When a copper monovacancy (V$_{\mathrm{Cu}}$) in monoclinic C$_{14}$H$_8$Cu$_2$N$_6$O (space group C2/c) (in equilibrium with the host's decomposition products) is calculated with r2SCAN+rVV10 with HSE06 band edges (remark: further charges may be stable), the energy of formation for net charge -1 with the electron chemical potential at the VBM is 3.41 eV. We ran r2SCAN with HSE06 band edges on F on O's site in SiO2 (space group Cc) (site 4a at 0.44 0.44 0.02) and found that its free-to-bound emission linewidth at 300 K (hole capture in charge state 0) is 1.07 eV. When Ti3PoCl7 (space group P3m1) is calculated with r2SCAN+U+rVV10, the calculated E$_g$ (monolayer) is 1.18 eV, the calculated single-layer minimum direct E$_g$ (same spin channel) is 1.28 eV and the calculated monolayer band gap with spin-orbit coupling is 0.99 eV. When the (0 1 0) surface of orthorhombic HgGeSe (space group Pmn2$_1$) (top layer Hg, then Hg, from the bulk band edges) is calculated with r2SCAN+rVV10, the electron affinity χ is 4.4 eV.